First-principles data

compound & symmetry & functional & remark & result \\
\hline
Ag6Au2Te3Se & R3 & mBEEF & doubtful: it includes the strain energy of another functional's geometry & formation energy referenced to the R32 phases of Ag₃AuSe₂ and Ag₃AuTe₂ -2.539 meV per atom \\
rhombohedral Al₂B₅N₆P & R3m & r2SCAN & - & average volume per atom 8.0 Å³/atom \\